BaZnPF [P4/nmm], neutral interstitial lithium atom, 32-atom cell, from the pure elements by SCAN (remark: doubtful: it includes the strain energy of another functional's geometry) → formation enthalpy 0.09 eV
WMoN2 [P3m1], neutral molybdenum vacancy (site 1 of 2), 32-atom cell, from the pure elements by AM05 (remark: doubtful: it includes the strain energy of another functional's geometry) → formation enthalpy 0.91 eV
NbWS4 [P-6m2], neutral niobium antisite on the tungsten site, 24-atom cell, from the pure elements by PBE+D3(BJ) → formation enthalpy -0.72 eV
WMoSe3Te [P3m1], neutral molybdenum vacancy (next to 6 Se), 36-atom cell, from the pure elements by DFT (LDA) (remark: doubtful: it includes the strain energy of another functional's geometry) → formation enthalpy 5.25 eV
SnSiGe2 [P3m1], neutral germanium vacancy (next to 3 Ge and 1 Sn), 36-atom cell, from the pure elements by DFT (LDA) (remark: doubtful: it includes the strain energy of another functional's geometry) → formation enthalpy 2.64 eV
Al3GaO6 [R3], neutral gallium antisite on the aluminum site (site 2 of 3), 40-atom cell, from the pure elements by DFT-PBEsol → formation enthalpy 3.06 eV
La2PtZnGe2 [P-6m2], neutral germanium vacancy (next to 3 Pt), 24-atom cell, from the pure elements by PET-OMAD-S (machine-learned potential) → formation enthalpy 2.07 eV
beta-silicon nitride, neutral silicon vacancy, 28-atom cell, N-rich by DFT-PBE → formation enthalpy 8.73 eV
Ga3PAsSb [P3m1], neutral Sb vacancy, 24-atom cell, from the pure elements by DFT (LDA) (remark: doubtful: it includes the strain energy of another functional's geometry) → formation enthalpy 2.31 eV
eta2-AlCu [C2/m], neutral Cu vacancy (site 3 of 3), 30-atom cell, Cu-rich by DFT-PBEsol → formation enthalpy 0.87 eV
A15 Mo3Al, neutral aluminum vacancy, 32-atom cell, Al-rich by r2SCAN+rVV10 (remark: doubtful: it includes the strain energy of another functional's geometry) → formation enthalpy 4.12 eV
Cu3Sn [P63/mmc], neutral N interstitial, 24-atom cell, Cu-rich by DFT-r2SCAN (remark: doubtful: it includes the strain energy of another functional's geometry) → formation enthalpy 2.51 eV
WSiC2 [P63mc], neutral tungsten antisite on the silicon site, 32-atom cell, from the pure elements by LAK (remark: doubtful: it includes the strain energy of another functional's geometry) → formation enthalpy 1.42 eV
WSSe, neutral selenium vacancy in a sheet, 36-atom cell, from the pure elements by r2SCAN+D3(BJ)-ATM → formation enthalpy 2.65 eV
Hf4Al2CN [P-3m1], neutral hafnium vacancy (next to 3 N), 32-atom cell, from the pure elements by SevenNet-0 (machine-learned potential) → formation enthalpy 2.78 eV
zinc oxide [P42/mnm], neutral interstitial copper atom, 32-atom cell, from the pure elements by MACE-MPA-0 (machine-learned potential) → formation enthalpy 2.32 eV